{"compound": "LiCl", "space_group": "P4/nmm", "method": "optB86b-vdW", "density [g/cc]": 1.85, "experiment": "LiCl (rock-salt, Fm-3m): density 2.07 g/cm³"}
{"compound": "orthorhombic SnFeSb", "space_group": "No. 69", "method": "r²SCAN", "density [g/cc]": 8.19, "ΔE vs. competing phases [meV atom⁻¹]": 202, "cohesive energy [eV/atom]": 3.30, "DOS at the Fermi level [per eV per atom]": 0.51}
{"compound": "BaTh2N3", "space_group": "P-3m1", "method": "r²SCAN", "density [g/cc]": 9.32, "ΔE vs. competing phases [meV atom⁻¹]": 5, "cohesive energy [eV/atom]": 6.26, "DOS at the Fermi level [per eV per atom]": 0.26}
{"compound": "tetragonal Ru2LuP2", "space_group": "No. 139", "method": "r²SCAN", "density [g/cc]": 9.63, "ΔE vs. competing phases [meV atom⁻¹]": -11, "cohesive energy [eV/atom]": 5.81, "DOS at the Fermi level [per eV per atom]": 0.35}
{"compound": "monoclinic Cu3I2Cl", "space_group": "No. 14", "method": "r²SCAN+rVV10", "density [g/cc]": 5.52, "cohesive energy [eV/atom]": 3.05}
{"compound": "orthorhombic SnYGe", "space_group": "No. 63", "method": "r²SCAN", "density [g/cc]": 6.50, "ΔE vs. competing phases [meV atom⁻¹]": -11, "cohesive energy [eV/atom]": 4.43, "DOS at the Fermi level [per eV per atom]": 0.40}
{"compound": "rhombohedral Dy4Ba3O9", "space_group": "No. 146", "method": "r²SCAN", "density [g/cc]": 7.36}
{"compound": "tetragonal ZrLaGe", "space_group": "No. 139", "method": "r²SCAN+rVV10", "density [g/cc]": 6.51, "cohesive energy [eV/atom]": 5.51, "DOS at the Fermi level [per eV per atom]": 0.612}
{"compound": "Cs2CaTe2", "space_group": "P-3m1", "method": "r²SCAN+rVV10", "density [g/cc]": 4.27, "ΔE vs. competing phases [meV atom⁻¹]": 211, "cohesive energy [eV/atom]": 3.08}
{"compound": "orthorhombic IrGe", "space_group": "No. 62", "method": "r²SCAN", "density [g/cc]": 14.08, "ΔE vs. competing phases [meV atom⁻¹]": -15, "cohesive energy [eV/atom]": 5.84, "DOS at the Fermi level [per eV per atom]": 0.51}
{"compound": "hexagonal RhLa", "space_group": "No. 194", "method": "r²SCAN", "density [g/cc]": 8.11, "cohesive energy [eV/atom]": 5.49, "DOS at the Fermi level [per eV per atom]": 0.331}
{"compound": "tetragonal Ni2CsSe2", "space_group": "No. 139", "method": "GGA-PBE", "density [g/cc]": 5.79, "ΔE vs. competing phases [meV atom⁻¹]": 77, "cohesive energy [eV/atom]": 3.61, "DOS at the Fermi level [per eV per atom]": 0.92}
{"compound": "trigonal Hf10ScN12", "space_group": "No. 156", "method": "r²SCAN", "density [g/cc]": 12.24, "cohesive energy [eV/atom]": 7.28, "DOS at the Fermi level [per eV per atom]": 0.234}
{"compound": "orthorhombic ZrGe2", "space_group": "No. 63", "method": "r²SCAN", "density [g/cc]": 7.18, "ΔE vs. competing phases [meV atom⁻¹]": -43, "cohesive energy [eV/atom]": 5.10, "DOS at the Fermi level [per eV per atom]": 0.26}
{"compound": "monoclinic GaInS3", "space_group": "No. 9", "method": "r²SCAN", "density [g/cc]": 3.93, "ΔE vs. competing phases [meV atom⁻¹]": 5, "cohesive energy [eV/atom]": 3.61}
{"compound": "tetragonal AlMoTi2", "space_group": "No. 123", "method": "r²SCAN", "density [g/cc]": 5.66, "ΔE vs. competing phases [meV atom⁻¹]": -17, "cohesive energy [eV/atom]": 5.01, "DOS at the Fermi level [per eV per atom]": 0.58}
{"compound": "tetragonal ZnMgS2", "space_group": "No. 122", "method": "r²SCAN", "density [g/cc]": 3.03, "ΔE vs. competing phases [meV atom⁻¹]": 26, "cohesive energy [eV/atom]": 3.58}
{"compound": "monoclinic Bi2CeCaO6", "space_group": "No. 6", "method": "r²SCAN", "density [g/cc]": 6.50, "cohesive energy [eV/atom]": 5.13}
{"compound": "PaReO6", "space_group": "Fd-3m", "method": "r²SCAN", "density [g/cc]": 7.10, "cohesive energy [eV/atom]": 6.45}
{"compound": "triclinic Sn7Nb3", "space_group": "No. 2", "method": "r²SCAN+rVV10", "density [g/cc]": 7.92, "ΔE vs. competing phases [meV atom⁻¹]": 53, "cohesive energy [eV/atom]": 4.55, "DOS at the Fermi level [per eV per atom]": 0.49}
{"compound": "monoclinic AlInO3", "space_group": "No. 12", "method": "r²SCAN", "density [g/cc]": 5.35, "ΔE vs. competing phases [meV atom⁻¹]": 36, "cohesive energy [eV/atom]": 5.45}
{"compound": "monoclinic Rh4Mg2Ge2H", "space_group": "No. 12", "system": "no spin", "method": "r²SCAN", "density [g/cc]": 8.66, "cohesive energy [eV/atom]": 4.41, "DOS at the Fermi level [per eV per atom]": 0.283}
{"compound": "rhombohedral Ni8YLaCa2", "space_group": "No. 160", "method": "r²SCAN", "density [g/cc]": 7.04, "cohesive energy [eV/atom]": 4.35, "DOS at the Fermi level [per eV per atom]": 0.966}
{"compound": "Ca2Pd2Ag", "space_group": "Immm", "method": "r²SCAN", "density [g/cc]": 6.11, "ΔE vs. competing phases [meV atom⁻¹]": -47, "cohesive energy [eV/atom]": 3.66, "DOS at the Fermi level [per eV per atom]": 0.30}
{"compound": "rhombohedral Ca2P2Se6", "space_group": "No. 148", "method": "r²SCAN", "density [g/cc]": 3.62, "ΔE vs. competing phases [meV atom⁻¹]": 33, "cohesive energy [eV/atom]": 3.63}
{"compound": "tetragonal Mg13Sc4Nd3", "space_group": "No. 99", "method": "r²SCAN", "density [g/cc]": 3.11, "ΔE vs. competing phases [meV atom⁻¹]": 25, "DOS at the Fermi level [per eV per atom]": 0.56}
{"compound": "monoclinic BiPb2F7", "space_group": "No. 8", "method": "GGA-PBEsol", "density [g/cc]": 8.11}
{"compound": "tetragonal InPt2Y2Lu3", "space_group": "No. 108", "method": "r²SCAN", "density [g/cc]": 10.08, "ΔE vs. competing phases [meV atom⁻¹]": 39, "cohesive energy [eV/atom]": 5.29, "DOS at the Fermi level [per eV per atom]": 1.00}
{"compound": "monoclinic IrNa3F6", "space_group": "No. 14", "method": "r²SCAN", "density [g/cc]": 4.92, "ΔE vs. competing phases [meV atom⁻¹]": 4, "cohesive energy [eV/atom]": 4.03}
{"compound": "rhombohedral LaKS2", "space_group": "No. 166", "method": "r²SCAN", "density [g/cc]": 3.45, "cohesive energy [eV/atom]": 4.87}
{"compound": "trigonal Gd2PbI2", "space_group": "No. 164", "method": "r²SCAN+rVV10", "density [g/cc]": 7.08, "ΔE vs. competing phases [meV atom⁻¹]": -34, "cohesive energy [eV/atom]": 4.13}
{"compound": "monoclinic AlRh2Y2", "space_group": "No. 15", "method": "r²SCAN", "density [g/cc]": 6.76, "ΔE vs. competing phases [meV atom⁻¹]": 11, "cohesive energy [eV/atom]": 5.47, "DOS at the Fermi level [per eV per atom]": 0.50}